Calculated properties

With r2SCAN, we obtain for CsIn2P (space group I41/amd) a V/N of 46.9 A^3/atom. With r2SCAN, we obtain for TaPd6Bi (space group P4/mmm) a V/N of 16.3 A^3/atom. Calculations on Nb2Re2S7Te (space group Pm) with MACE-MPA-0+D3(BJ) (machine-learned potential) yield a V/N of 18.9 A^3/atom. Calculations on cubic Ba$_{2}$IrO$_{6}$Pt (space group No. 225) with PBEsol yield a V/N of 13.2 A^3/atom. With PBEsol, we obtain for AgSe (space group I4/m) a V/N of 23.8 A^3/atom. Calculations on CoPdAs (space group P4/nmm) with PET-OMat-S (machine-learned potential) yield a V/N of 14.1 A^3/atom. With MACE-MPA-0 (machine-learned potential), we obtain for tetragonal As$_{2}$CuU (space group No. 129) a V/N of 18.7 A^3/atom. Calculations on triclinic Cd$_{2}$Mn$_{2}$SSe$_{3}$ (space group No. 1) (uniaxial strain ε = -1.2% along [001]) with PET-OMat-S+D3(BJ) (machine-learned potential) yield a V/N of 25.6 A^3/atom. Calculations on cubic CoCr$_{3}$ (space group No. 223) (uniaxial strain ε = -1.6% along [001]) with PET-OMat-S (machine-learned potential) yield a V/N of 11.1 A^3/atom. Calculations on tetragonal Al$_{2}$CoMnPd$_{2}$Ti$_{2}$ (space group No. 115) with HSE06 (remark: doubtful) yield a V/N of 13.8 A^3/atom. With MACE-MPA-0 (machine-learned potential), we obtain for hexagonal ordered Ti$_{0.5}$Zr$_{0.5}$N (space group No. 187) a V/N of 10.8 A^3/atom. With MACE-MPA-0 (machine-learned potential), we obtain for tetragonal Gd$_{2}$OSc$_{2}$ (space group No. 123) (8 GPa) a V/N of 20.3 A^3/atom.